DFT results

With MVS, we obtain for ZrTiPdIn (No. 99) an electronic DOS in a window of about ±0.4 eV centered on the Fermi energy of 0.993 states/eV per atom.

Calculations on WMo₃S₂Te₆ (No. 8) with revTPSS yield a calculated maximum bandgap in the neighbourhood of the Fermi energy of 0.535 eV and a calculated occupied-unoccupied gap of 0.535 eV.

With CAM-B3LYP, we obtain for Se_I (site 1 of 2) in RbKPb₂I₆ (No. 146) (1 in 18) a calculated occupied-unoccupied gap of 3.646 eV and a maximum spin magnetic moment on a single atom of 0.743 Bohr magnetons.

Calculations on a (100)-oriented TaVMo surface (No. 129) (6.2 Å film) with r2SCAN+SOC yield a workfunction of 3.8 eV.

Calculations on neutral V_Po in FrYPo₂ (No. 194) (32-atom cell) with r2SCAN meta-GGA (remark: doubtful: the moment doesn't fit the electron count, so bands are partly filled on this k-mesh) yield a net spin magnetisation per cell of 0.667 Bohr magnetons and a maximum spin magnetic moment on a single atom of 0.055 Bohr magnetons.

With HSE06 hybrid DFT, we obtain for As_Ge in BaMgAgGe₂ (No. 119) (1 in 10) an electronic DOS in a window of about ±0.4 eV centered on the Fermi energy of 0.214 states/eV per atom.

With HSE06 hybrid DFT, we obtain for HfTiMo₂W₂O₁₈ (No. 107) a calculated bandgap energy of 0.0 eV.

With r2SCAN meta-GGA, we obtain for a (101)-oriented Hf₄ZnGa surface (No. 124) (4.0 Å film) a surface formation energy of 1.9 J m-2.

Calculations on HgZn4S3Se2 (Imm2) with PET-MAD-S 1.6+D3(BJ) (machine-learned potential) (remark: without LO-TO splitting) yield a highest-frequency Γ mode without LO–TO splitting of 308 cm⁻¹.

Calculations on neutral Zn_Y in YZnIn₆ (No. 123) (32-atom cell) with r2SCAN meta-GGA yield an electronic DOS in a window of about ±0.4 eV centered on the Fermi energy of 0.446 states/eV per atom.

With r2SCAN+D3(BJ), we obtain for Zr_Ta in HfTa₂Nb₂C₅ (No. 166) (1 in 8) a substitution energy E_sub of -0.8 eV.

Calculations on a (100)-oriented Ga₅PAs₄ surface (No. 44) (7.9 Å film) with PBEsol+D3(BJ) yield a valence band maximum below the vacuum level of 5.0 eV.